Nd2SnS5 (Pbam, orthorhombic), temp. 300 K by r2SCAN -> phonon frequency below which 50% of the heat is carried for a grain size of 100 nm 74 cm^-1, phonon frequency below which 90% of the heat is carried for a grain size of 100 nm 149 cm^-1
TiSnO4 (I41md, tetragonal) by HSE06 -> high-frequency dielectric constant ε∞ 4.88, refractive index n 2.21, birefringence magnitude 0.145, reflectivity below the band gap 0.142, clamped-ion polarisability 9.10 Å³ per formula unit
CaCu2F12 (P-4m2) by r2SCAN+rVV10 (remark: has imaginary modes) -> largest imaginary phonon frequency -47 cm^-1, highest lattice vibrational frequency 702 cm^-1, highest longitudinal-optic mode frequency at the Brillouin zone centre 702 cm^-1
Cu3PSe4 (Pmn21, orthorhombic) by r2SCAN + spin-orbit coupling (remark: The undoped crystal's own electrons and holes change the coefficient by 10 μV/K or more up to 10¹⁹ per cm³ at 600 K and up to 10²⁰ at 900 K, and the second set's often at heavier doping and lower temperature too. Those values, of which some even have their sign reversed, hang on the gap, and on giving electrons and holes the same relaxation time. r2SCAN usually makes a gap too narrow. HSE06 gives these bands a gap of 1.02 eV) -> ni(300 K) 8.4e+15 per cm³, ni(600 K) 1.2e+18 per cm³, ni(900 K) 1.1e+19 per cm³